Compound  Symmetry  Case  Functional  Remark  Result  lab value
Fe3CoPdNi(010)  Amm2  slab thickness = 3.6 Å  DFT (PBEsol)  -  near-Fermi-level density of states (DOS, window half-width ≈ 0.2 eV) 1.084 states/eV per atom; spin polarization ratio near the Fermi energy -66.40 %; max. atomic spin moment m_s 2.974 μ_B  -
In5GaAl2P6As2  Cm  -  SevenNet-l3i5 (machine-learned potential)  -  formation energy per atom -0.3 eV atom⁻¹  -
ordered Sc0.75Ga0.25N  P4/mmm  neutral vacancy on the N sublattice (V_{N}) (next to 4 Ga and 2 Sc), 32 atoms per supercell, pure elements as reference  SCAN  doubtful: it includes the strain energy of another functional's geometry  ΔE_f 2.4 eV  -
body-centered tetragonal In(001)  -  slab thickness = 18.3 Å  PW91  -  vacuum work function 4.0 eV  In (tetragonal, In type, I4/mmm): work function 4.08 eV